DFT results

Calculations on the ordered Hf₀.₅Zr₀.₅Se₂ (100) surface [I4̄m2, tetragonal] (5.3 Å film) with LAK (remark: doubtful: it includes the strain energy of another functional's geometry) yield a surface energy per unit area of 0.15 J/m^2.

With LDA, we obtain for the point defect Au_Fe in a sheet of iron(II) sulfide (5.56% Au) a vertical distance between the top and bottom atoms of 2.549 Å, an average distance from the impurity site to the 4 nearest atoms of 2.401 Å and a per-atom area change ΔA/A0 of 1.604 %.

With vdW-DF2, we obtain for PdPtS₂ [I4₁22, tetragonal] a bulk modulus B0 of 84 GPa.

Calculations on the ordered KCl₀.₆Br₀.₄ (112̄0) surface [R3̄m, rhombohedral] (6.8 Å film) with PBEsol yield a mean distance to the closest neighbouring atom of 3.103 Å, a height difference between the highest and lowest nuclei in the film of 4.674 Å and a min. internuclear distance of 3.062 Å.

With r²SCAN, we obtain for the ordered Cd₀.₅Zn₀.₅Te (112̄0) surface [P3m1, trigonal] (8.8 Å film) a calculated band gap of 2.24 eV.

With PBEsol+D3, we obtain for the (001) surface of SnGeO4 [I41/a] (5.5 Å film) (remark: doubtful: it includes the strain energy of another functional's geometry) a surface energy per unit area of 1.15 J/m^2.

Calculations on a (112̄0)-oriented film of AlBAs₂ (about 9 Å thick ({110} on the underlying cubic axes), with Sb for the outermost As) with WC yield an ionization potential (IP) of 4.76 eV.

With r²SCAN, we obtain for a neutral Sb vacancy in Cu2Sb [P4/nmm] (24-atom cell) a density of states within about 0.4 eV of the Fermi energy of 0.304 states/eV per atom.

Calculations on FePtNi₆ [Fm3̄m, cubic] with EAM (force field) yield an average volume per atom of 11.1 Å^3/atom.

With PW91, we obtain for the (001) surface of rock-salt ScP [Fm-3m] (10.5 Å film) (remark: doubtful: it includes the strain energy of another functional's geometry) a surface energy per unit area of 0.72 J/m^2.

Calculations on the point defect Mg_Bi in CuBi [P6₃/mmc, hexagonal] (1 in 16) with PET-OMat-S (machine-learned potential) yield a substitution energy E_sub of -0.25 eV.

Calculations on the In₃AlGa₂P₃As₃ (010) surface [Cm, monoclinic] (12.2 Å film) with r2SCAN+D3(BJ) yield an electron affinity of 3.97 eV.